Calculated properties

r2SCAN+rVV10 predicts that Rb2Na2ZrTe4 (C222) has an average volume per atom of 40.9 Å^3/atom.

r2SCAN+rVV10 predicts that CdGaF5·7H2O (P-1) has an average volume per atom of 8.8 Å^3/atom.

DFT (r2SCAN) gives NiRhZn (P-3m1) an average volume per atom of 12.5 Å^3/atom.

r2SCAN+rVV10 predicts that La5Si2As2 (Cmce) has an average volume per atom of 27.7 Å^3/atom.